Calculated properties

Q: What does r2SCAN+SOC give for Mg₅ScPd₃Zn₃ [Imm2] (remark: doubtful: it includes the strain energy of another functional's geometry)?
A: The energy of mixing from Sc2PdZn and Mg2PdZn in the Fm-3m structure is 6.004 meV/atom.

Q: What does HSE06+D3(BJ) give for HfS₂ [R3̄m]?
A: The calculated smallest direct gap is 2.947 eV.

Task: estimate the HSE06 hybrid DFT result for CaAsO2Cl [P21/m].
Answer: calculated band gap 4.79 eV

Task: estimate the optPBE-vdW result for Ge₂SiC [Pmm2] ((001) in-plane biaxial strain of -1.5%).
Answer: density of states within about 0.2 eV of the Fermi level 0.238 states/eV per atom and mean Fermi velocity 8.819 10⁵ m/s

Task: estimate the SevenNet-l3i5 (machine-learned potential) result for NaLiMgCl4 [P2/m].
Answer: transverse speed of sound in a polycrystal 2.486 km/s and elastic Debye temperature 291.2 K

Q: What does BEEF-vdW give for RbCdIrI₂Br₂Cl₂ [P1] (remark: doubtful)?
A: The hole mass (harmonic mean over directions) is 2.370 m_e.

Task: estimate the PET-OMat-S (machine-learned potential) result for NbNi2Cu [P4/mmm] (on the lattice of NbIr2Cu).
Answer: lowest optical phonon at the zone centre (negative if imaginary) 72.13 cm⁻¹

Q: What does SevenNet-0 (machine-learned potential) give for Mg₂Cd₃Se₃Te₂ [R3m]?
A: The lowest optical phonon at the zone centre (negative if imaginary) is 23.16 cm⁻¹.